hafnon (HfSiO4), hydrogen interstitial defect complexed with hafnium-site lanthanum (H(i)–La(Hf)), charge +2, spin 1, about C1 symmetry, nucleus: Si with 4 O at 1.60 to 1.65 Å, 1.65 Å from the atom with the most spin
functional: DD-PBE0 on HSE06 geometries
remark: the defect's images may have set the spin's place; the isotropic part lacks core polarization
²⁹Si isotropic hf coupling (Axx + Ayy + Azz)/3: 12.5 MHz
anisotropic ²⁹Si hyperfine constant b (A∥ = a + 2b): -0.48 MHz

bare W(110), Ta atom (in C8H24N4Ta; bonded to 4 N, and to W of the surface) of the adsorbed product of the step Ta(NMe2)5 → Ta(NMe2)4* + NMe2*, coverage 0.88 per nm²
functional: PBEsol ΔSCF on r2SCAN+rVV10 geometries
remark: its lab check passed, but had no case like this; its calibration, in a metal, may not carry over; the product may have lower forms; less sure for a transition metal in a compound
Ta 4f7/2 binding energy (referenced to the Fermi level, calibrated to one measured line): 23.65 eV

hexagonal La2O3, oxygen-site carbon (C(O)), total magnetization (μB): 1 for q = +5, 0 for q = +4, metastable minimum for q = +4
functional: DD-r2SCAN
remark: one charge is never the lowest (negative U); an unsure charge correction; such values missed their lab check
emission FWHM at 0 K for electron capture in charge state +5: 0.53 eV

NbSi2 (P6222, hexagonal), migration of the tin interstitial
functional: PBEsol on r2SCAN geometries
remark: not checked against measurements
activation energy for migration in the [001] direction: 2.20 eV
activation energy for migration in three dimensions: 2.60 eV
solution energy at the highest saddle point, relative to bulk Sn: 6.70 eV

YAG (Y3Al5O12), silver interstitial defect (Ag(i))
functional: r2SCAN with HSE06 band edges
remark: a lower state may be missing; less sure for a partly filled d or f shell; an unsure finite-size correction; the host's gap may be too narrow
(2+/3+) defect level above the top of the valence band: 1.06 eV
(2+/3+) defect level below the bottom of the conduction band: 5.19 eV

amorphous In2O3, In atom (bonded to 6 O; 2.57 Å from the defect) at an O vacancy (charge +2; the missing O was bonded to 4 In; nearest metals In at 2.1 Å, In at 2.3 Å, In at 2.6 Å, In at 2.7 Å and In at 3.3 Å)
functional: r2SCAN
remark: not checked against measurements; a learned potential made the glass; without the cell's charged background, about 0.2 eV higher per unit of positive charge; with the core hole its sign may differ
In 1s binding energy shift without final-state effects, relative to the In average in the defect-free film: 0.27 eV
initial-state In 1s core-level binding energy shift relative to the same atom in the defect-free structure: 0.48 eV

4H-SiC (P63mc, hexagonal), silicon-site phosphorus complexed with carbon-site phosphorus (P(Si)–P(C)), 4H polytype, charge +1, spin 1/2, on the hexagonal site of C and the quasi-cubic site of Si, about Cs symmetry, nucleus: Si with 4 C at 1.87 to 1.91 Å, 3.11 Å from the atom with the most spin, mean of 2 alike
functional: DD-PBE0 on HSE06 geometries
remark: this charge is never the stable one; rough, as it's sensitive to the k-mesh; the isotropic part lacks core polarization
²⁹Si isotropic hf coupling (Axx + Ayy + Azz)/3: -17.6 MHz
anisotropic ²⁹Si hyperfine constant b (A∥ = a + 2b): -1.22 MHz

interstitial Ga near the interface of amorphous SiO2 on amorphous InGaZnO4 (model 2), 0.5 Å into the amorphous InGaZnO4 from interface 2, bonded to 5 O at charge +3, bonded to 1 In + 3 O at charge +1
functional: TASK
remark: one site in one model; one charge is only metastable; the glass itself may hold the carrier; includes a wider rearrangement of the stack; the defect moves or rebonds away from this site; not converged with the cell's size; its depth differs with its charge; the same calculation in HSE06 missed its lab check
defect level (+3/+2) above EV of a-InGaZnO4: 2.86 eV

Al(MeCp)(CH3)2 adsorbed on Al-terminated D023-ZrAl3(110)
functional: rev-vdW-DF2
remark: some starts fell apart, so it may be short-lived
shortest Al(adsorbate)–Al(surface) bond length: 2.60 angstrom
shortest Al–Zr bond length between adsorbate and surface: 2.92 angstrom
shortest C–Al bond length between adsorbate and surface: 2.19 angstrom
length of the longest Al-C bond within the adsorbed species: 2.27 angstrom
largest C-C bond length inside the adsorbate: 1.50 angstrom

amorphous In-Ga-O with In:Ga = 1:1, In atom (bonded to 5 O; 3.74 Å from the defect) at an O vacancy (charge +2; the missing O was bonded to 1 In and 2 Ga; nearest metals Ga at 1.7 Å, Ga at 1.8 Å, In at 2.1 Å, Ga at 2.9 Å and Ga at 3.2 Å)
functional: r2SCAN
remark: such values missed their lab check, which had only other elements; a learned potential made the glass; includes a lasting rearrangement of the glass; the sign means little, as η is near 1
nuclear quadrupole interaction constant C_Q(¹¹⁵In): -243 MHz
electric field gradient asymmetry parameter: 0.92

layered hexagonal phase of BeO with a magnesium cation fraction of 25%, constrained to stay flat, stress-free, Be36Mg12O48 SQS supercell, one configuration
functional: r2SCAN+rVV10
mean Bader charge on Be atoms: 1.76 e
mean Bader charge on Mg atoms: 1.74 e
mean Bader charge on O atoms: -1.76 e

fcc Ir Σ7 (321)[-111] symmetrical tilt boundary containing Mg, segregation site: most open Ir, boundary area per solute atom = 0.83 nm²
functional: r2SCAN
remark: this method missed its lab check
dopant or impurity segregation energy, bulk Ir substitutional site as zero (negative if trapped): -0.06 eV

monoclinic HfO2(001) after amination, with bridge-bonded NH2 at 3.8 nm⁻² and bridge-bonded OH at 3.8 nm⁻², O atom (in C6O6W; bonded to C; 3.3 Å above the adsorbate-free surface's top heavy atom; one of 3 alike) of reacted W(CO)6 (turned into C6H2NO6W (with NH2 from the slab, on Hf)), adsorbate coverage of 0.95 per nm²
functional: r2SCAN ΔSCF on r2SCAN+rVV10 geometries
remark: its lab check passed, but had no case like this; the surface is metastable, as it has a lower form; other products may be lower
O 1s binding energy (referenced to the vacuum level of the adsorbate-free surface, calibrated to one measured line): 537.79 eV
O 1s CLS relative to the substrate component: 3.08 eV
O 1s core-level shift excluding final-state screening, relative to the same line of the substrate: 2.50 eV
final-state contribution to the O 1s core-level shift relative to the substrate peak: 0.58 eV

bare GaAs(110) surface, surface Ga atom (bonded to 3 As, and to N of the adsorbate; 0.4 Å below the adsorbate-free surface's top heavy atom) beside intact adsorbed HNMe2, adsorbate coverage of 0.74 per nm²
functional: r2SCAN on r2SCAN+rVV10 geometries
ground-state q_Bader(Ga): 0.83 e
QTAIM charge of Ga in the presence of the core hole, including the hole's charge: 0.79 e

intact Si-N bond near the interface of nitrogen-treated SiO2 on Si(001), 1.5 Å into the amorphous SiO2 from interface 1, total charge 0, reaction: Si-N + HCl → Si-Cl + H-N
functional: r2SCAN+rVV10
remark: one path at one site in one model; may include a change elsewhere in the stack; not checked against measurements
forward activation energy: 2.81 eV
reverse activation energy: 2.28 eV
reaction energy, ΔE: 0.52 eV

LiRh3 (Imm2, orthorhombic), single-crystalline, (010) top surface, in-plane current with I ⟂ [100], specularity parameter p = 0 at all surfaces
functional: r2SCAN + a Boltzmann size-effect model
remark: not checked against measurements; its bulk resistivity comes from a calculation that missed its lab check
square-wire resistivity at 295 K and 5 nm linewidth: 24.4 μΩ-cm
square-wire resistivity at 295 K and 10 nm linewidth: 18.0 μΩ-cm
square-wire resistivity at 295 K and 20 nm linewidth: 14.9 μΩ-cm